1. ClCs2F5Pb2 [#99]: r2SCAN ΔH_f -2.55 eV/atom
2. LiCaAl2 [R-3m]: r2SCAN magnetization M 0.00 Bohr magnetons per atom
3. AlF4In [#123]: LAK computed minimum direct gap minus fundamental gap with the LAK functional 0.10 eV
4. B2Be2O5 [#121]: r2SCAN volume per atom 9.7 Å^3/atom
5. ZrBe [Cmcm]: r2SCAN (remark: the magnetic order is undecided) magnetization M 0.29 Bohr magnetons per atom
6. Cd2I7La [#12]: HSE06+D3 ΔH_f -1.10 eV/atom
7. F7Pb2Rh [#14]: r2SCAN magnetization M 0.00 Bohr magnetons per atom
8. GaH2N [#164]: the Wannier-Mott model (on r2SCAN's masses and permittivity) exciton binding energy E_b (Wannier–Mott model) 0.265 eV, exciton radius in the hydrogenic Wannier-Mott model 7.9 Å
9. CsPb3LaTe5 [R3m]: HSE06 computed E_gap 1.62 eV
10. LiClO2 [C2/m]: r2SCAN electronic part of the relative permittivity (ε_el) 2.46
11. GeInN3Zn [#4]: r2SCAN magnetization M 0.00 Bohr magnetons per atom
12. Br2CY2 [#164]: HSE06+D3 magnetization M 0.00 Bohr magnetons per atom
13. HgS4Sb2 [#12]: HSE06 computed lowest direct bandgap 2.01 eV
14. Li2MoF5 [I4/m]: r2SCAN+U volume per atom 12.7 Å^3/atom
15. PtTe3Y4 [#221]: r2SCAN+rVV10 ΔH_f -1.37 eV/atom
16. Cs2OsWO8 [I-42m], gap: HSE06, wavelength: 589, thickness: 500: r2SCAN computed E_P at the smallest direct gap 0.02 eV
17. HgLi2Na5 [#129]: r2SCAN volume per atom 29.5 Å^3/atom
18. AgSbS2 (silver antimony sulfide) [#227]: r2SCAN+rVV10 electron density-of-states effective mass 0.96 mₑ, effective electron mass m_n* in the direction of lowest mass 0.24 mₑ, effective electron mass m_n* in the direction of largest mass 0.24 mₑ, interband spacing to the next-higher band at the electron band edge 0.33 eV, hole density-of-states effective mass 2.40 mₑ, m_h* along the lightest direction 0.39 mₑ
19. LiMoO2 [#166]: r2SCAN+U magnetization M 0.00 Bohr magnetons per atom
20. InHI2 [Immm]: r2SCAN ε_s 15.5
21. AsKRu [#129]: anisotropic Eliashberg theory in PBEsol anisotropic Eliashberg T_c 0.0 K
22. Ti2GeSi3 [Amm2]: r2SCAN volume per atom 14.7 Å^3/atom
23. CeRuSn [#12]: r2SCAN ΔH_f -0.70 eV/atom
24. Na2AgAs [Cmcm]: HSE06 magnetization M 0.00 Bohr magnetons per atom
25. Ra2WO5 [Pna21]: r2SCAN volume per atom 16.4 Å^3/atom
26. HgPt5Si [#123]: linear response in r2SCAN λ_ep (r2SCAN) 0.48
27. CaHg6Zr [#225]: PBEsol ΔH_f -0.31 eV/atom
28. Ba2IrO4 [#139]: r2SCAN (remark: the magnetic order is undecided) magnetization M 0.12 Bohr magnetons per atom
29. Cd3La [#63]: r2SCAN ΔH_f -0.38 eV/atom
30. SrSiF6 (strontium hexafluorosilicate) [#225]: r2SCAN, of the electrons alone, at long wavelengths index of refraction (n) 1.319, Δn 0.000
31. NaBiTi2O6 (sodium bismuth titanate) [#1]: r2SCAN ε_s 94.0 [measured: Bi0.5Na0.5TiO3 (alloy, perovskite, rhombohedral, R3c): static permittivity 705 (ceramic, 298 K, at 100 kHz, 95% dense, LCR meter)]
32. UNpCo2 [P213]: r2SCAN computed E_gap 0.00 eV